Calculations on a (11-21)-oriented hexagonal DyInIr surface (space group P-62m, No. 189) (outermost layer 2 Ir, subsurface 2 Dy) with DFT (r2SCAN) yield a work function of 3.77 eV.
With r2SCAN+rVV10, we obtain for a (100)-oriented orthorhombic CCsNS surface (space group Pnma, No. 62) (outermost layer S, subsurface CsC) a surface energy of 0.22 J/m2.
With r2SCAN+rVV10 with HSE06 band edges, we obtain for a Ba self-interstitial in tetragonal Ba4Sb4Ti (space group P4_2/nmc, No. 137) (remark: further charges may be stable) an emission width at 300 K (electron capture at charge +2) of 0.24 eV.
With DFT (r2SCAN), we obtain for a (110)-oriented tetragonal FeSb2Ti5 surface (space group I4/mcm, No. 140) (outermost layer 2 Ti, subsurface Sb) a work function of 3.64 eV.
Calculations on rhombohedral MgO6TeW (space group R3, No. 146) with r2SCAN+rVV10 yield an exfoliation energy of 49.1 meV/Å², an exfoliation energy of 126 meV/atom, an exfoliation energy without relaxing the layer of 74.6 meV/Å² and an exfoliation energy from a better stacking of 63.1 meV/Å².
With r2SCAN with HSE06 band edges, we obtain for an As vacancy defect in tetragonal As4Mg (space group P4_12_12, No. 92) (8b position, fractional coordinates 0.02, 0.9, 0.13, optimal growth conditions for forming the defect) (remark: further charges may be stable) a formation energy with Fermi level at valence band top (charge +1) of 0.61 eV, a formation energy with Fermi level at valence band top (charge 0) of 1.48 eV and a formation energy with Fermi level at valence band top (charge -1) of 2.33 eV.
Calculations on a neutral F vacancy defect in rhombohedral BaF6Sn (space group R-3, No. 148) (μ_F at the F-rich limit) with DFT (r2SCAN) yield a unrelaxed formation energy of 5.32 eV and a change of net moment of 1 μB.
With DFT (r2SCAN), we obtain for a (001)-oriented scheelite LuO4V surface (outermost layer 2 O, subsurface LuV, from the bulk band edges) an ionization potential of 7.73 eV.
With hybrid DFT (HSE06), we obtain for a Lu vacancy defect in monoclinic Lu2O11Ti4 (space group C2/c, No. 15) (remark: further charges may be stable) a transition level above valence band (+3/+2) of 0.11 eV, a transition level below conduction band (+3/+2) of 4.70 eV, a transition level above valence band (+2/+1) of 1.49 eV, a transition level below conduction band (+2/+1) of 3.32 eV, a transition level above valence band (+1/-3) of 1.75 eV and a transition level below conduction band (+1/-3) of 3.05 eV.
Calculations on a disordered solid solution of CuRh0.767Al0.233O2 (space group R-3m, No. 166) with DFT (r2SCAN) yield a formation energy of -1.15 eV/atom.
Calculations on the (10-10) surface of Ba2MgIn6 (space group P-3m1) (ending in In over Ba) with DFT (r2SCAN) yield a surface energy of 0.51 J/m2.
With r2SCAN with HSE06 band edges, we obtain for F on S's site in zinc-blende ZnS (space group F-43m) (in the growth that favours it most) a formation energy with Fermi level at valence band top (charge +1) of -0.68 eV and a formation energy with Fermi level at valence band top (charge -1) of 4.43 eV.
With hybrid DFT (HSE06), we obtain for a (010)-oriented orthorhombic AgLaSrTe3 surface (space group Cmcm, No. 63) (outermost layer Sr, subsurface 2 Te, from the bulk band edges) an ionization potential of 4.01 eV.
With DFT (r2SCAN), we obtain for a (110)-oriented orthorhombic Ba2Fe2N3 surface (space group Cmce, No. 64) (outermost layer half a layer of N, subsurface Ba) an outer atoms move out from slab middle (N) of -0.70 Å.
Calculations on a (01-18)-oriented rhombohedral ordered Hg0.5Cd0.5Te surface (space group R3m, No. 160) (outermost layer CdTe (out of HgCdTe2), subsurface HgCdTe2, from the bulk band edges) with r2SCAN+rVV10 yield an ionization potential of 5.42 eV.
With DFT (r2SCAN), we obtain for the vacancy–C complex (Vac_Ge–C_Si) in zinc-blende Si0.5Ge0.5 (ordered alloy phase) (remark: C_Si–v_Ge(0) can rearrange into a lower defect) a lowest energy found relative to the nearest pair (charge 0, 4.6 Å apart) of 0.22 eV.
With DFT (r2SCAN), we obtain for a (100)-oriented orthorhombic Pd2Se2Y7 surface (space group Imm2, No. 44) (outermost layer Pd2Se2Y7, subsurface Pd2Se2Y7) a surface energy of 1.13 J/m2.
Calculations on La at the Ba position in tetragonal Au2BaO8Sr4 (space group I4/mmm, No. 139) with r2SCAN with HSE06 band edges (remark: further charges may be stable) yield a unpaired electrons (charge +1) of 0.00 and a unpaired electrons (charge 0) of 1.
With r2SCAN with HSE06 band edges, we obtain for a Sc vacancy defect in perovskite O3ScY (under the most favorable growth conditions for the defect) (remark: further charges may be stable) a formation energy with Fermi level in mid gap of 0.13 eV.
With r2SCAN+rVV10 with HSE06 band edges, we obtain for a Dy vacancy defect in rhombohedral DyRbS2 (space group R-3m, No. 166) (under the most favorable growth conditions for the defect) (remark: further charges may be stable) a formation energy with Fermi level at valence band top (charge -3) of 7.60 eV.
Calculations on an O vacancy defect in monoclinic InN3O9 (space group Cc, No. 9) (at (0.52, 0.47, 0.71), Wyckoff 4a) with r2SCAN with HSE06 band edges (remark: further charges may be stable) yield a unpaired electrons (charge +1) of 1 and a unpaired electrons (charge 0) of 0.00.
Calculations on tetragonal NbPSr (space group P4/nmm, No. 129) with r2SCAN+rVV10 yield an exfoliation energy of 57.5 meV/Å², an exfoliation energy of 147 meV/atom, a layer states at Fermi level of 0.35 per eV per atom, a layer work function of 3.25 eV and a layer net moment of 0.49 μB per formula unit.
Calculations on a (100)-oriented monoclinic Ca2S4SrY surface (space group P2/m, No. 10) (outermost layer half a layer of Ca, subsurface 2 S) with DFT (r2SCAN) yield a tensile surface stress averaged over directions of -0.4 N/m.
With DFT (r2SCAN), we obtain for a (001)-oriented monoclinic Ag2O4Te surface (space group C2/c, No. 15) (outermost layer half a layer of Ag, subsurface O, from the bulk band edges) an ionization potential of 5.89 eV.
With r2SCAN with HSE06 band edges, we obtain for a Ti self-interstitial in cubic O8Sr6Ti (space group Fm-3m, No. 225) (remark: further charges may be stable) a zero phonon line (hole capture at charge +3) of 2.38 eV, a relaxation energy (hole capture at charge +3) of 1.08 eV, a mean phonon energy (hole capture at charge +3) of 59 meV, a lower bound on the Huang Rhys factor (hole capture at charge +3) of 18.3, a classical barrier to nonradiative capture (hole capture at charge +3) of 0.39 eV and an emission peak if radiative (hole capture at charge +3) of 1.30 eV.
Calculations on the (11-20) surface of Cs3Y2Br9 (space group R-3c) (ending in 2 Br over 2 Cs) with r2SCAN+rVV10 yield a tensile surface stress averaged over directions of -0.1 N/m.
Calculations on a disordered solid solution of YMn0.75Mo0.25B4 (space group Pbam, No. 55) with DFT (r2SCAN) yield a mean nearest neighbour distances (Mo–Mn) of 2.50 Å, a mean nearest neighbour distances (Mo–B) of 2.33 Å, a mean nearest neighbour distances (Mn–Mn) of 2.55 Å and a mean nearest neighbour distances (Mn–B) of 2.30 Å.
With DFT (r2SCAN), we obtain for a neutral In vacancy in MgIn3 (space group Pm-3m) (In-rich) a unrelaxed formation energy of 0.52 eV.
Calculations on a (111)-oriented orthorhombic Ag2O3 surface (space group Fdd2, No. 43) (outermost layer O, subsurface Ag, from the bulk band edges) with DFT (r2SCAN) yield an ionization potential of 6.72 eV.
Calculations on S vacancy in CdGaPS (space group R3m) with DD-RSH-CAM yield a transition level above valence band (+2/0) of 0.71 eV and a transition level below conduction band (+2/0) of 1.66 eV.
Measurements on EuS (Fm-3m) find a saturation moment per atom of 3.5 μB (NaCl type, low temperature). Calculations on rock-salt EuS (space group Fm-3m) with r2SCAN+rVV10 yield a magnetic moment of 3.50 μB/atom.
With r2SCAN+U, we obtain for the (011) surface of V(PO4)F (space group P-1) (ending in O over F and PO) a surface energy of 0.63 J/m2.